DFT results

Compound  Symmetry  System  observed  Method  Ionization potential (IP) [eV]
orthorhombic Rb$_2$ZrAs$_2$ (010) surface  Ibam, orthorhombic  -  -  r2SCAN  2.64
LaCoO3  C2/c  (11-1) surface  -  r2SCAN  5.43
orthorhombic RbB$_3$O$_5$ (rubidium triborate)  P2$_1$2$_1$2$_1$, orthorhombic  (110) facet  -  r2SCAN  4.80
In2AlSb3  I-4m2  (116) surface  -  r2SCAN  4.87
orthorhombic SrAl$_2$O$_4$ (strontium monoaluminate)  Cmcm, orthorhombic  (130) facet  -  r2SCAN  4.61
tetragonal ZnNiGeO$_4$ (001) surface  P4$_1$22, tetragonal  -  -  r2SCAN  5.51
Mg5CdS6  C2/m  (10-1) surface  -  r2SCAN  5.50
CeHf2N4  Cmcm  (130) surface  -  r2SCAN+rVV10  3.59
trigonal CaZn$_2$Sb$_2$ (0001) surface  P$\bar{3}$m1, trigonal  -  -  r2SCAN+rVV10  4.55
wolframite-type InVO4  P2/c  (010) surface  -  r2SCAN+rVV10  7.36
ordered inverse spinel dizinc stannate (100) surface  P4$_1$22, tetragonal  -  Zn2SnO4 (Fd-3m): ionisation energy 7.94 eV  r2SCAN+rVV10  6.39
HgBeTe2  I-42d  (102) surface  -  r2SCAN+rVV10  5.35
rhombohedral Bi$_2$GeS$_4$ (0001) surface  R$\bar{3}$m, rhombohedral  -  -  r2SCAN+rVV10  6.25
orthorhombic Ag$_3$AsS$_4$ (silver tetrathioarsenate)  Pmn2$_1$, orthorhombic  (010) facet  -  r2SCAN  5.75
Ba2BN2Br  R-3m  (10-14) surface  -  r2SCAN+rVV10  3.60
cubic Pb$_2$Lu$_2$O$_7$ (110) surface  Fd$\bar{3}$m, cubic  -  -  r2SCAN  4.33
Ca3Al2TiSi3O13F2  P-1  (10-4) surface  -  r2SCAN  6.73
trigonal Mg$_2$Al$_2$Te$_2$Se$_3$ (0001) surface  P$\bar{3}$m1, trigonal  -  -  r2SCAN+rVV10  5.37
monoclinic BaTi$_5$O$_{11}$ (barium pentatitanate)  P2$_1$/c, monoclinic  (011) facet  -  r2SCAN  7.37
SrGa4O7  C2/c  (111) surface  -  r2SCAN  5.89
monoclinic ScBO$_3$ (scandium orthoborate)  C2/c, monoclinic  (010) facet  -  r2SCAN  7.07
monoclinic Ga$_{24}$TiGe$_5$O$_{48}$ (101) surface  P2/m, monoclinic  -  -  r2SCAN  8.13
Cs3PdBr5  P4/mbm  (100) surface  -  r2SCAN+rVV10  5.35
X2-scandium monosilicate (10$\bar{1}$) surface  C2/c, monoclinic  -  -  r2SCAN  7.53
orthorhombic Sr$_2$GeS$_4$ (110) surface  Ama2, orthorhombic  -  -  r2SCAN  6.27
Na2Ni3O5  P-1  (10-3) surface  -  r2SCAN+U+rVV10  4.75
SrIn2O4  Pnma  (100) surface  -  r2SCAN  3.81
monoclinic PdSeO$_3$ (palladium(II) selenite)  C2/m, monoclinic  (001) facet  -  r2SCAN+rVV10  5.11
dolomite-type SrSn(BO$_3$)$_2$ (10$\bar{1}$4) surface  -  -  -  r2SCAN  6.36
V2O5  Pnma  (001) surface  -  r2SCAN+D4  9.10
trigonal YAlTeO$_6$ (2$\bar{1}$$\bar{1}$2) surface  P312, trigonal  -  -  r2SCAN  6.78
monoclinic CdAl$_4$P$_4$Se (010) surface  Cm, monoclinic  -  -  r2SCAN+rVV10  5.88